First-principles data

## Li$_7$AlO$_2$(PO$_4$)$_2$ (space group P2$_1$, #4)
r²SCAN results
formation energy from the elements: -2.58 eV/atom

## ThP2 (space group Pnma)
r²SCAN results
atomic volume: 21.1 Å3/atom

## Cs$_2$ScAgC$_6$ (space group Amm2, #38)
GGA-PBEsol results
formation energy from the elements: 0.43 eV/atom

## Tl$_3$NbSe$_4$ (space group I-43m, #217)
r²SCAN results
atomic volume: 31.5 Å3/atom

## Na$_3$GaGeO$_5$ (space group Pna2$_1$, #33)
r²SCAN results
density ρ: 3.58 g/cc
ΔE vs. competing phases: 5 meV atom⁻¹
cohesive energy (E$_{coh}$): 4.40 eV/atom

## Al2La3Sm (space group Fmm2)
r²SCAN results
density ρ: 5.85 g/cc
ΔE vs. competing phases: 84 meV atom⁻¹
D(E$_F$): 0.98 per eV per atom

## AcI$_3$ (space group P6$_3$/m, #176), temperature: 200
Boltzmann equation in PET-OMat (on a structure that the potential relaxed and DFT didn't) results
phonon mean free path at 50% cumulative lattice thermal conductivity at 200 K (BTE, machine-learning potential): 12.5 nm

## LiBC$_3$ (space group Pmma, #51)
r²SCAN results
formation energy from the elements: -0.23 eV/atom

## LaMgCo$_4$ (space group F-43m, #216)
GGA-PBE results
atomic volume: 15.3 Å3/atom

## LiTiNS (space group Pmmn, #59)
HSE results
calculated band gap E$_g$: 1.30 eV

## Fe2Co4GaSi (space group P4/mmm)
r²SCAN results
atomic volume: 11.2 Å3/atom

## NaCrVO$_6$ (space group C2, #5)
r²SCAN results
formation energy from the elements: -2.13 eV/atom